DFT results

When the F_i–Ca_Ga pair in wurtzite gallium nitride (charge -2, Cs symmetry, local vibrational mode: the 2nd highest of 8 found about its light atoms, mostly of atoms other than the defect's F) is calculated with PBEsol at r2SCAN's lattice (remark: further local modes may be missing), the harmonic vibrational frequency is 770 cm^-1.
We ran DFT-r2SCAN on an H atom (of a hydroxyl; nearest O at 0.969 and 2.39 Å; its O has Zn at 2.00 Å (which has 4 O), In at 2.32 Å (6 O), In at 2.46 Å (6 O); H at 2.18 Å) at an O vacancy holding two H (charge +2; as one H on metal and a hydroxyl; the missing O was bonded to 1 In and 2 Zn; nearest metals Zn at 1.7 Å, In at 2.1 Å, Zn at 2.5 Å, In at 3.4 Å and In at 3.5 Å) in amorphous ternary oxide containing indium and zinc in a mole ratio of 2 to 1 (remark: such values missed their lab check, which had only other elements; a learned potential made the glass) and found that its electric quadrupole coupling constant C_Q of the ²H nucleus is 0.293 MHz and its asymmetry parameter η of the electric field gradient tensor is 0.03.
When the reaction (O)2ZrCl2* + H2O → (O)2ZrCl(OH)* + HCl (co-reactant's ligand exchange; following O-H* + ZrCl4 → O-ZrCl3* + HCl and then O-H* + O-ZrCl3* → (O)2ZrCl2* + HCl; the grafted Zr is bonded to two O and one OH of the surface) on a-SiO2 surface with an areal OH density of 4.1 × 10¹⁴ cm⁻² (simulation cell of area 1.45 nm²) is calculated with transition-state theory on RPBE//r2SCAN+rVV10 (remark: r2SCAN+rVV10 missed its lab check on barriers; one patch of a glass that a learned potential made; the products lie above the transition state), the lg(r/s⁻¹) per vacant site for reaction from the gas phase at 200 °C and 1 Torr is -0.3, the lg(r/s⁻¹) per vacant site for reaction from the gas phase at 300 °C and 1 Torr is 0.0, the lg(r/s⁻¹) per vacant site for reaction from the gas phase at 400 °C and 1 Torr is 0.2, the log10 of the rate constant (s⁻¹) for reaction from the adsorbed state at 100 °C is -1.7, the log10 of the rate constant (s⁻¹) for reaction from the adsorbed state at 200 °C is 1.1 and the log10 of the rate constant (s⁻¹) for reaction from the adsorbed state at 300 °C is 3.0.
When Ti_Ru at the Σ7 (321)[-111] STGB in CsCl-type RuAl (segregant areal density 3.0 nm^-2) is calculated with r2SCAN + Landauer transport (remark: this method missed its lab check on pure metals' clean boundaries; the solute changed the boundary's structure; may not be converged), the solute contribution to the specific grain boundary resistance is 0.36 fΩ m², the RA product is 1.48 fΩ m², the electron reflection coefficient R (mean) is 66.9 % and the Landauer conductance per unit area is 0.4530 ×10¹⁵ S/m².
When the reaction AlH2(Cp)* → AlH(Cp)* + H* on Al-terminated Ni2Al3(10-11) is calculated with RPBE//rev-vdW-DF2 (remark: this method puts whole depositions too far uphill; an adsorbate's ring lies on the surface, and has nearly left its metal), the reaction energy for separately adsorbed reactants and products is -0.33 eV.
When Ta at the coincidence interface of Cu(111) with Ta-terminated trigonal Ta2N(0001) (0.72 nm² of interface per solute atom, surface cell ratio 13:9, relative rotation 13.9°, residual Ta2N strain -1.2% / -1.2%) is calculated with RPBE (remark: the same calculation in r2SCAN missed its lab check; an idealized interface, with no sites tried inside the Ta2N; the conductor would break within itself first), the effect of solute on work of separation, per solute atom, Rice-Wang (positive = cohesion-enhancing, negative = embrittling), Cu-side fracture surface carrying the solute is 0.53 eV.
We ran HSE06-D3(BJ)//r2SCAN+rVV10 on the reaction Sn* + 4 F* + 2 SiBr4(g) → Sn vacancy + SnF2Br2(g) + 2 SiFBr3(g) at a top Sn atom (originally bonded to 6 F) on SnF4(001) surface (cell area 1.65 nm²) (remark: r2SCAN+rVV10 missed its lab check on which materials etch) and found that its overall reaction energy per removed atom is 1.87 eV.
We ran r2SCAN+rVV10 on Pca2₁ ZrO2 with 12.5% Ho on cation sites, compensated by vacancies on 3.12% of O sites (relaxed lattice parameters and positions (zero stress), one Zr28Ho4O62 SQS, no configurational averaging) (remark: a more distorted form of the stress-free polar phase is lower) and found that its volume per cation site is 34.71 Å3 and its mean anion polar displacement (fluorite reference) is 0.245 Å.
When the F_i–Mg_Zn pair in IGZO (InGaZnO4) (#10) (cation-ordered cell, M = 2 μB at charge +1, M = 1 μB at charge 0, metastable structure in charge state 0) is calculated with DD-r2SCAN (remark: the same atoms are lower as another defect; the spin is unsure; such values missed their lab check), the effective vibrational energy ħΩ of the charge +1 state along the +1/0 configuration coordinate is 26 meV, the Franck–Condon relaxation energy in charge state 0 after a vertical transition from charge state +1 is 1.40 eV, the electron–phonon coupling strength (Huang–Rhys factor) in charge state 0, from the geometry of charge state +1 is 44, the effective vibrational energy ħΩ of the charge 0 state along the +1/0 configuration coordinate is 28 meV and the photoluminescence linewidth at 0 K for recombination of a conduction-band electron with the defect in charge state +1 is 0.52 eV.
We ran HSE06 ΔSCF on r2SCAN geometries on an In atom (with a share of the trapped electrons; neighbours O at 2.17, 2.18, 2.19 and 2.20 Å; H at 2.41 Å; nearest metal Ga at 2.71 Å; 2.07 Å from the defect) at an O vacancy with one H 2.3 Å away (charge -1; as H on metal; the missing O was bonded to 3 In and 1 Ga; the metals nearest to the vacant site are Ga at 1.8 Å, In at 2.1 Å, In at 2.3 Å, In at 2.7 Å and Zn at 3.0 Å) in amorphous In-Ga-Zn-O (In:Ga:Zn = 3:1:2) (remark: not checked against measurements; a learned potential made the glass; the structure isn't a minimum in HSE06; it may ionize in a larger cell; metals trap two of the electrons, and in HSE06 such forms are almost never as stable as charge +1; without the cell's charged background, about 0.2 eV higher per unit of positive charge) and found that its In 3d BE shift vs. mean In BE of the defect-free film is -1.09 eV.
When an O atom (neighbours Ga at 1.81 Å (which has 4 O), Zn at 1.93 Å (4 O), Ga at 2.21 Å (5 O); 2.85 Å from the defect) at interstitial H (charge -1; as H on metal; nearest metals Zn at 1.6 Å, Zn at 1.7 Å, Ga at 2.7 Å, Zn at 3.0 Å and Ga at 3.5 Å) in amorphous ternary oxide containing gallium and zinc in a mole ratio of 1 to 2 is calculated with HSE06 ΔSCF on r2SCAN geometries (remark: not checked against measurements; a learned potential made the glass; usually not the lowest form at this charge; includes a lasting rearrangement of the glass; without the cell's charged background, about 0.2 eV higher per unit of positive charge), the O 1s BE shift vs. mean O BE of the defect-free film is -0.91 eV.
When the reaction OH* → O* + H* (ligand's decomposition on a metal; following H2O → OH* + H) on pristine Co(0001) surface (surface supercell of 0.84 nm²) is calculated with transition-state theory on RPBE//r2SCAN+rVV10 (remark: not checked against measurements), the log10 of the rate constant in s⁻¹ at 100 °C is 1.3, the log10 of the rate constant in s⁻¹ at 200 °C is 3.8, the log10 of the rate constant in s⁻¹ at 300 °C is 5.3 and the log10 of the rate constant in s⁻¹ at 400 °C is 6.5.
When the N_i–Si_Al pair in wurtzite aluminum nitride (#186) (charge +1, spin 1/2, about Cs symmetry, nucleus: Al with 4 N at 1.87 to 1.89 Å, 4.21 Å from the atom with the most spin, mean of 2 alike) is calculated with DD-PBE0 on HSE06 geometries (remark: the sign means little, as η is near 1), the ²⁷Al nuclear quadrupole coupling constant (NQCC) is 1.03 MHz.
We ran DFT-r2SCAN on cleavage along the (10-11) plane of zirconium diboride (ZrB2) (#191) (AlB2-type, cut at an interlayer spacing of 1.45 Å, symmetric B termination) (remark: not checked against measurements) and found that its Griffith work of fracture after relaxation in a 1×1 in-plane cell (both fracture surfaces together) is 5.89 J/m^2, its unrelaxed cleavage energy (total for both faces) is 6.34 J/m^2, its σ_max of the rigid traction–separation curve is 47.9 GPa, its displacement jump at peak traction is 0.53 Å and its unrelaxed work of separation per bond broken is 0.80 eV.
When B diffusion in Cu (bulk) is calculated with DFT-r2SCAN (remark: this method missed its lab check), the hopping barrier of interstitial B is 0.96 eV.
When the step running along the [3-31] direction on the (110) facet of tungsten disilicide (WSi2) ((5 4 -3) vicinal of the C11b structure, unreconstructed, step height one layer, terraces 10.2 Å wide, W average for CN = 8 (rc = 3.13 Å)) is calculated with DFT-PBEsol, the atomic shift from the bulk-truncated position perpendicular to the vicinal plane (positive toward the vacuum) is -0.13 Å, the mean bond strain with respect to the bulk crystal is -1.5 % and the mean energy of the filled d states (EF set to zero) is -2.44 eV.